| Compound | Symmetry | System | Theory | Remark | Result |
|---|---|---|---|---|---|
| gadolinium-doped tetragonal HfO$_{2}$ (space group P42/nmc) with Gd on 12.5% of its cation sites and compensating vacancies on 3.12% of its O sites | - | epitaxial constraint: polar phase (111), biaxial strain 0%, orientation of lowest energy for this phase, 1 SQS, Hf$_{28}$Gd$_{4}$O$_{62}$ | DFT (r2SCAN) | the same calculation in r2SCAN+rVV10 missed its lab check; the tetragonal cell is distorted, and is tetragonal only on average | mean strain-clamped static permittivity, electronic plus ionic 35.7; zero-frequency out-of-plane permittivity, strain-clamped, with the fourfold axis roughly 55° from the film normal 31.8; minimum principal value of the static relative permittivity tensor at fixed strain 28.3; middle eigenvalue of the static dielectric tensor at fixed strain 31.7; largest eigenvalue of the static dielectric tensor at fixed strain 47.1 |
| GaP (F-43m) with Si replacing 3.12% of the P atoms (7.7×10²⁰ cm⁻³) | - | neutral dopants in a periodic supercell, undoped r2SCAN lattice parameters, without SOC | HSE06 on r2SCAN geometries | not checked against measurements | folding-corrected band slope dE/dk at the Fermi surface relative to the undoped band's 1; Bloch spectral weight of the unfolded band at the Fermi level E$_{F}$ 79 %; Si character of the band at the Fermi surface 7.2 %; projected weight of the undoped band on the atom to be replaced, at the Fermi surface 2.3 % |
| reaction Ru(tmm)(CO)3* → Ru(CH2C(CH)CH2)(CO)3* + H* on Ru(10-15) precovered with 8.9 NH per nm² | - | 1.69 nm² cell, tmm: trimethylenemethane | harmonic transition-state theory on RPBE//rev-vdW-DF2 | may be too fast, as any rise to the separated fragments isn't counted; the reactant is unbound in this method, so this means little | log10 of the forward rate constant in s⁻¹ at 200 °C 2.0; log10 of the forward rate constant in s⁻¹ at 300 °C 3.9; log10 of the forward rate constant in s⁻¹ at 400 °C 5.3 |
| non-crystalline Ti$_{36}$Si$_{24}$N$_{40}$ | - | liquid-quenched, without atomic vibrations | LDA + Kubo-Greenwood on PBEsol geometries | the same calculation in r2SCAN missed its lab check on glasses; the true value may be far higher, owing to localization; glasses richer in Si come out far too low; quenched so fast that a real film may be bonded otherwise; not fully relaxed; a learned potential made the glass | ρ$_{res}$ 299 uOhm cm |
| gaseous Ru(iPr-amd)(CO)2 | - | name: dicarbonyl(N,N'-diisopropylacetamidinato)ruthenium | ωB97M-V//ωB97X-D3(BJ) | not checked against measurements; a ground state's spin is unsure | adiabatic ionization energy 6.90 eV |
| molybdenum mononitride (MoN) | Pnma | vacancy-mediated migration of beryllium, on the Mo site, paired with a V_Mo, axes b < c < a | DFT (r2SCAN) | a structure wasn't relaxed in its final electronic state | QTAIM charge of Be in the ground-state configuration 1.73 e; Be magnetic moment in the lowest-energy configuration 0 Bohr magnetons; defect relaxation volume in the ground state -7.9 Å^3; nearest beryllium-nitrogen separation in the lowest-energy state 1.65 Å |
| Pd2Al3 | P-3m1 | N at a vacancy of Pd near Pd on Al's site, replacing one 1a Al atom | DFT (r2SCAN) | not checked against measurements; probably only metastable against splitting into two defects | formation energy relative to that of interstitial N next to a vacancy of Al, vacancy on the 1an Al site -0.30 eV |
| bare hexagonal La$_{2}$O$_{3}$(0001) surface | - | C atom (bonded to H, O and 2 C) of intact adsorbed iPrOH, surface concentration Γ = 0.83 nm⁻² | r2SCAN ΔSCF on r2SCAN+rVV10 geometries | its lab check passed, but had no case like this; a little less sure, as it converged slowly | BE(C 1s) relative to E$_{vac}$ of the surface prior to adsorption (single-line experimental calibration) 291.11 eV |
| zirconium disilicide (ZrSi$_{2}$) | Cmcm | beryllium diffusing interstitially, lattice parameters ordered b > a > c | PBEsol on r2SCAN geometries | not checked against measurements | activation energy for migration within the (010) plane 2.23 eV; upper bound on the migration barrier for three-dimensional diffusion 3.52 eV; highest saddle-point energy along the Be diffusion path relative to bulk Be 3.14 eV |
| an N vacancy with added 2 H near the interface of Si3N4 on the polar faces of GaN | - | 1.4 Å into the GaN from interface 1, the Ga face, (0001), of GaN against Si3N4 | hybrid DFT (HSE06) | one site in one model; a metastable level; the passivant doesn't stay bonded at the defect; its depth differs with its charge; this method missed its lab check | E$_{t}$ − E$_{v}$ (+3/+2), GaN 2.15 eV; E$_{t}$ − E$_{v}$ (+2/+1), GaN 1.83 eV |
| magnesium oxide (MgO) | Fm$\bar{3}$m | Ti$_{Mg}$-V$_{Mg}$, charge +2, spin 1, about C2v symmetry, nucleus: Mg with 6 O at 2.06 to 2.13 Å, 2.13 Å from the atom with the most spin | hybrid DFT (HSE06) | HSE06, which gave the structure, may spread the hole too far; the isotropic part lacks core polarization | ²⁵Mg isotropic hyperfine coupling constant 1.77 MHz; b(²⁵Mg) = (A∥ − a)/2 0.10 MHz |
| rhombohedral LaAlO3 | R-3c | Mg on Al's site next to Si on Al's site, charge 0, C1 symmetry, local vibrational mode: the only one, mostly of atoms other than the defect's Si | HSE06 at r2SCAN's lattice | its lab check passed, but had no case like this; may lie within the host's longitudinal optical band | harmonic vibrational wavenumber 782 cm^-1 |